Simulation summary

Compound & Space group & System & Theory & Remark & Calculated band gap [eV] \\
\hline
La2Cr2O3Se2 & No. 139 & - & PBEsol+DMFT & not the ground state & 0.56 \\
Y2ScInN4 & No. 65 & uniaxial strain ε = -2% along [010] & DFT-HSE06 & - & 1.84 \\